1. Ta$_2$C [P$\bar{3}$m1], Ge solute, element-rich limits at μ$_i$ = μ$_i$(pure element) or where a vacancy formation energy reaches zero, other compounds neglected: r²SCAN (remark: not checked against measurements) equilibrium interstitial diffusion activation energy Q in the Ta-rich limit, measured from its lowest-energy site 5.50 eV, equilibrium interstitial diffusion activation energy Q in the C-rich limit, measured from its lowest-energy site 6.01 eV